Simulation summary

Crystal	Symmetry	Theory	Result
Nb3Ni	Cmmm	r2SCAN meta-GGA	bare Drude plasma energy 6.11 eV; lowest principal unscreened plasma frequency 4.99 eV; lowest plasmon frequency 16.13 eV; LSPR quality factor −ε′/ε″ (λ = 633 nm) 0.59; solar absorptance αs (opaque) 31 %; visible light transmittance of a 10 nm film 20 %
Au2La2Pd	C2/m	r2SCAN meta-GGA	width of the energy range where the principal components of Re ε differ in sign 0.00 eV; average interband dielectric loss factor ε″ over the 800–2500 nm band 39
AgHgO8S2	C2/m	r2SCAN meta-GGA	O 2p orbital occupancy per atom 4.9; centroid of the occupied O 2p PDOS (E_VBM = 0) -3.54 eV
GaLa2Si	Amm2	r2SCAN meta-GGA	elastic shear modulus 39.8 GPa; Young's modulus (Y) 97.7 GPa; Poisson ratio 0.23; volumetric mass density 5.76 g/cm^3; modulus of hydrostatic compression 59.5 GPa; universal anisotropy index A^U 0.31
NpO10P2Ra2	C2/m	r2SCAN meta-GGA	effective mass of electrons 8.20 m_e
Cl5K2RbZn	I4/mcm	r2SCAN+rVV10 shifted to the HSE06 gap	refractive index extrapolated to infinite wavelength 1.64; ε_inf 2.69; n at 589 nm 1.66; long-wavelength birefringence 0.010; optical birefringence at 589 nm 0.011; Abbe number 49
LiAuF6	R-3	r2SCAN meta-GGA	energy spacing of the two uppermost valence bands 0.13 eV
Li2CaPaSe4	I-4m2	r2SCAN meta-GGA	absolute local spin moment on Pa including SOC 0.90 μB
K3O4U	P2/c	r2SCAN+U	K 3p orbital occupancy per atom 6.0; centroid of the occupied K 3p PDOS (E_VBM = 0) -13.45 eV; U 6d orbital occupancy per atom 1.6; centroid of the occupied U 6d PDOS (E_VBM = 0) -3.51 eV; U 5f orbital occupancy per atom 2.5; centroid of the occupied U 5f PDOS (E_VBM = 0) -1.46 eV
CaCu2Ga5	Immm	r2SCAN meta-GGA	CIELAB lightness L* 88; color coordinate a* -2; b* value 1; CIELAB chroma 2
WNi6Pt2	P-1	r2SCAN meta-GGA	electronic density of states N(EF) with SO coupling 1.04 per eV per atom; E_coh (SOC) 5.10 eV atom⁻¹
Na4S8Zr3	R-3m	r2SCAN meta-GGA	nearest-neighbour Zr–S distance 2.57 Å; nearest-neighbour Na–S distance 2.68 Å
Co4PdTa	F-43m	r2SCAN meta-GGA	saturation magnetisation μ_0M_s 0.98 T; degree of spin polarisation at the Fermi energy -51 %
InZnZr	Cmmm	r2SCAN meta-GGA	Zr 4d orbital occupancy per atom 3.4; Zr 4d-band center vs. EF (occupied states) -1.64 eV; Zn 3d orbital occupancy per atom 9.9; Zn 3d-band center vs. EF (occupied states) -7.22 eV; In 5s orbital occupancy per atom 1.2; In 5s-band center vs. EF (occupied states) -5.91 eV
Mn5SiB2	I4/mcm	r2SCAN meta-GGA	ρλ along the worst axis 19.7 ×10⁻¹⁶ Ω m²; spin polarization of the current -9 %
InS2Y4	Cmcm	r2SCAN+rVV10	average Bader volume per Y atom 18.4 Å^3; average Bader volume per In atom 43.7 Å^3; average Bader volume per S atom 27.3 Å^3
K2CdZr(C2O4)4·8H2O	I-4	r2SCAN+rVV10 shifted to the HSE06 gap	real part of the refractive index at 589 nm with the electric field perpendicular to c 1.61; refractive index along the c axis at 589 nm 1.59
N4SnSr4	P-1	r2SCAN meta-GGA	m*_DOS (electrons) 0.27 m_e; effective density of states for electrons at T = 300 K 3.5e+18 per cm³; energy separation to the next conduction band 1.56 eV; mh* 1.8 m_e; hole density-of-states effective mass 2.0 m_e; valence-band effective DOS at 300 K 7.1e+19 per cm³
CaCu8Mg3	R3m	r2SCAN meta-GGA	mean atomic volume 15 Å3/atom
Pd9VZn2	P4/mmm	r2SCAN meta-GGA	Zn quadrupolar coupling constant CQ (absolute value) 1.03 MHz; highest nuclear quadrupole resonance frequency of zinc 0.308 MHz
Ag2Al2Ga	R-3m	r2SCAN meta-GGA	principal EFG component Vzz at the Al site -0.86 ×10²¹ V/m²; quadrupole asymmetry parameter for aluminum 0.00; Al quadrupolar coupling constant CQ (absolute value) 3.04 MHz; highest nuclear quadrupole resonance frequency of aluminum 0.913 MHz
La3HfP5	P63/mcm	r2SCAN meta-GGA	optical dielectric constant (real part, 633 nm) 13; imaginary permittivity ε″ at 633 nm 12
KLaSr2Te4	P2/m	r2SCAN+rVV10	mean atomic volume 37 Å3/atom
BNi	Pnma	r2SCAN meta-GGA	Ni-3d N(EF) per eV per Ni atom 0.48; B-2p N(EF) per eV per B atom 0.21